First-principles data

Q: What does PBEsol ΔSCF on r2SCAN+rVV10 geometries give for a C atom (bonded to H, N and C; one of 2 alike) of intact adsorbed pyridine on surface of dried amorphous SiO2, with exposed Si atoms under strain and 1.4 free OH per square nanometre (areal coverage of 0.69 per square nanometer) (remark: not checked against measurements; one small patch, and a learned potential made the glass; the surface is metastable, as it has a lower form; less sure, as electrons probably drifted into a level that the hole pulls down)?
A: The core-level C 1s binding-energy shift (relative to C bonded to H, N and C in gaseous pyridine) is 1.26 eV.